First-principles data

SevenNet-l3i5 (machine-learned potential) run on InGaAsSb in P3m1 finished: bulk modulus = 42 GPa
GGA-PBEsol run on Hf2Ni12P7 in P-6, Zr substituting for Hf (18-fold site), 1 in 4 finished: density of states within about 0.4 eV of the Fermi level = 0.478 states/eV per atom
rev-vdW-DF2 run on Ge₈S₃Se₄Te in Cm, V_S⁰ (site 1 of 3), supercell size: 48 atoms finished: computed gap between filled and empty levels = 0.000 eV
HSE06 run on Cd₅S₃Se₂ in C2, Sᵢ⁰, 30 atoms per supercell, pure elements as reference finished: defect formation energy = 1.62 eV
r²SCAN run on InGa₂AlP₂As₂ in Fmm2 finished: transverse speed of sound in a polycrystal = 3.160 km/s, elastic Debye temperature = 368.6 K
HSE06 run on La2AuCu4Si3 in C222, Sb substituting for Si (4-fold site), 1 in 9 finished: density of states within about 0.4 eV of the Fermi level = 0.326 states/eV per atom
GGA-PBEsol run on In₅Bi(101̄0) surface in R32, 6.6 Å slab (remark: doubtful: the cells may differ in a second way, such as a distortion that only some of them made, so their differences needn't come from the stated change) finished: density of states within about 0.2 eV of the Fermi level = 0.487 states/eV per atom
HSE06 run on SrPd₂Zn in C2/m, Znᵢ⁰, supercell size: 36 atoms finished: density of states within about 0.4 eV of the Fermi level = 0.279 states/eV per atom
mBEEF run on LiMgCl₂Br(010) surface in P2₁/m, 11.3 Å slab finished: ionization potential = 7.71 eV
GGA-PBEsol run on H4CoO2Br2 in C2/m, neutral H vacancy, 27-atom cell, from the pure elements finished: defect formation energy = 1.67 eV
r²SCAN run on YZnRhGe₂ in I4̄m2 finished: density of states within about 0.4 eV of the Fermi level = 0.393 states/eV per atom
GGA-PBEsol run on La3Y2Au3, (001) film, about 11 Å thick (on the ordered crystal's own axes), with Gd for the outermost Y finished: density of states within about 0.2 eV of the Fermi level = 3.104 states/eV per atom, spin polarisation near the Fermi level = -49.15 %, largest spin moment on one atom = 6.983 μB
HSE06 run on PbCl2-type CaF₂, Gd_Ca, on 1 of 8 sublattice sites (remark: doubtful) finished: computed widest gap near the Fermi level = 6.410 eV [experiment: undoped CaF2 (Fm-3m): band gap 12.0 eV (298 K)]
GGA-PBEsol run on Ra₂NaAg₃Si₂S₈ in P2 finished: mean distance from Ag to its 2 nearest neighbours = 2.557 Å, mean distance from Na to its 2 nearest neighbours = 2.681 Å
OFR2 run on cubic Ti₂C, Ba_Ti, 12.5% Ba doping finished: density of states within about 0.4 eV of the Fermi level = 0.687 states/eV per atom
PBEsol+DMFT run on Cr₄SnS₈(110) surface in F4̄3m, 10.6 Å slab finished: largest lasting moment of a d shell in the paramagnet = 3.246 μB, largest instantaneous moment of a d shell = 3.474 μB
HISS run on Y₃Cu₄Si₂(001) surface in C2/m, 23.0 Å slab (remark: doubtful: the cells may differ in a second way, such as a distortion that only some of them made, so their differences needn't come from the stated change) finished: work function = 2.99 eV
TM run on TiMo₃S₇Se in Pm finished: density of states within about 0.4 eV of the Fermi level = 0.321 states/eV per atom
BLYP run on Pb₅STeSe₃ in Imm2 (remark: doubtful: the cell and its end members may not have kept one structure) finished: energy of mixing from Pb5SSe4 and Pb5STe4 in the Immm structure = 8.510 meV/atom
r²SCAN run on Ga₄BP₅(112̄0) surface in R3m, 3.7 Å slab finished: ionization potential = 5.76 eV
r²SCAN run on TiMo₄S₈Se₂, nanosheet finished: lattice constant a = 3.233 Å, lattice constant b = 14.19 Å, height between the outermost atoms = 3.304 Å
LDA run on InAlS₃ in P6₃/mmc, Inᵢ⁰, 30 atoms per supercell, pure elements as reference (remark: doubtful: it includes the strain energy of another functional's geometry) finished: defect formation energy = 1.53 eV
r2SCAN+SOC run on La₂InSi₂ in P4/mbm, Bi_Si, on 1 of 12 sublattice sites finished: density of states within about 0.4 eV of the Fermi level = 0.442 states/eV per atom
vdW-DF-C09 run on LiIrPb2O6 in R3, Ga substituting for Pb (site 2 of 2), 1 in 8 finished: density of states within about 0.4 eV of the Fermi level = 0.382 states/eV per atom
HSE12s run on Sc₃BiTe₂(001) surface in Immm, 18.6 Å slab finished: density of states within about 0.2 eV of the Fermi level = 0.616 states/eV per atom
r2SCAN+SOC run on Ta₂VMoC₂ in P3m1, neutral vanadium-on-Mo antisite, supercell size: 24 atoms finished: density of states within about 0.4 eV of the Fermi level = 0.398 states/eV per atom
GGA-PBEsol run on Pb₃SSe₂ in P2₁/m finished: energy of formation = -0.54 eV per atom
r2SCAN+SOC run on BaRhAg₂In₄ in R3̄m finished: density of states within about 0.2 eV of the Fermi level = 0.372 states/eV per atom
r2SCAN-L run on Mg4La3 in I4/mmm finished: density of states within about 0.2 eV of the Fermi level = 1.021 states/eV per atom
LDA run on InGa₄As₂Sb₃ in F222, Zn_Ga (site 2 of 2), on 1 of 12 sublattice sites (remark: doubtful: it includes the strain energy of another functional's geometry) finished: substitution energy = 0.46 eV
GGA-PBEsol run on CaLaNi4Ge2 in P-6m2, (11-20) surface, 10.2 Å film finished: density of states within about 0.2 eV of the Fermi level = 0.717 states/eV per atom
PET-OMAD-S+D3(BJ) (machine-learned potential) run on Cd₂STe in Pmn2₁ finished: volume = 28.1 Å³ per atom